NbAlC2 (space group #166) by MACE-MPA-0 (machine-learned potential) → C44 57.46 GPa, Poisson's ratio (Hill) 0.335, longitudinal wave velocity of the polycrystalline aggregate 8.190 km s⁻¹, shear sound speed (polycrystalline) 4.083 km s⁻¹, θD from elastic constants 617.8 K
RbLaBi (space group I4/mmm) by MACE-MPA-0 (machine-learned potential) → C44 9.41 GPa
GaScYN3 (space group #156) by PET-OMat-S (machine-learned potential) → C44 60.77 GPa, Poisson's ratio (Hill) 0.360, longitudinal wave velocity of the polycrystalline aggregate 6.585 km s⁻¹, shear sound speed (polycrystalline) 3.078 km s⁻¹, θD from elastic constants 450.8 K
GaPb2 (space group #139) by MACE-MPA-0 (machine-learned potential) → C44 12.77 GPa, Poisson's ratio (Hill) 0.412, longitudinal wave velocity of the polycrystalline aggregate 2.297 km s⁻¹, shear sound speed (polycrystalline) 0.887 km s⁻¹, θD from elastic constants 99.08 K
Zr4AlN3 (space group P63/mmc) by SevenNet-l3i5 (machine-learned potential) → C44 73.40 GPa
AlMoN2 (space group #156) by PET-OMAD-S (machine-learned potential) → C44 18.34 GPa, Poisson's ratio (Hill) 0.414, longitudinal wave velocity of the polycrystalline aggregate 7.163 km s⁻¹, shear sound speed (polycrystalline) 2.750 km s⁻¹, θD from elastic constants 417.2 K
K3NaTe2O8 (space group P-3m1) by SevenNet-0+D3(BJ) (machine-learned potential) → C44 6.81 GPa, Poisson's ratio (Hill) 0.321, longitudinal wave velocity of the polycrystalline aggregate 3.703 km s⁻¹, shear sound speed (polycrystalline) 1.903 km s⁻¹, θD from elastic constants 243.9 K
LaRbGe2O6 (space group #123) by MACE-MPA-0 (machine-learned potential) → C44 133.2 GPa
Pb2SnSeTe2 (space group P-3m1) by PET-OMat-S (machine-learned potential) → C44 34.31 GPa, Poisson's ratio (Hill) 0.289, longitudinal wave velocity of the polycrystalline aggregate 3.044 km s⁻¹, shear sound speed (polycrystalline) 1.658 km s⁻¹, θD from elastic constants 172.0 K
Cu2LaBaO6 (space group #123) by DFT (PBE) → C44 72.60 GPa
AlYN2 (space group #115) by MACE-MPA-0+D3(BJ) (machine-learned potential) → C44 21.81 GPa
Mn3GaN (space group Pm-3m) by DFT (PBEsol) → C44 127.0 GPa, largest on-site spin moment 0.975 μ_B, Poisson's ratio (Hill) 0.259, longitudinal wave velocity of the polycrystalline aggregate 7.615 km s⁻¹, shear sound speed (polycrystalline) 4.344 km s⁻¹, θD from elastic constants 659.7 K [measured: ordered moment 2.34 μB (cubic, for Mn, 4.2 K)]
LiZnP (space group F-43m) by revPBE → C44 50.84 GPa, Poisson's ratio (Hill) 0.184, longitudinal wave velocity of the polycrystalline aggregate 5.975 km s⁻¹, shear sound speed (polycrystalline) 3.717 km s⁻¹, θD from elastic constants 480.8 K
MoWO6 (space group #123) by PET-OMAD-S (machine-learned potential) → C44 64.14 GPa, Poisson's ratio (Hill) 0.275, longitudinal wave velocity of the polycrystalline aggregate 8.239 km s⁻¹, shear sound speed (polycrystalline) 4.591 km s⁻¹, θD from elastic constants 636.0 K
GaInSb2 (space group #156) by MACE-MPA-0 (machine-learned potential) → C44 19.75 GPa
Mg3CdZn2Se6 (space group P3m1) by MACE-MPA-0 (machine-learned potential) → C44 15.43 GPa, Poisson's ratio (Hill) 0.329, longitudinal wave velocity of the polycrystalline aggregate 4.186 km s⁻¹, shear sound speed (polycrystalline) 2.112 km s⁻¹, θD from elastic constants 236.4 K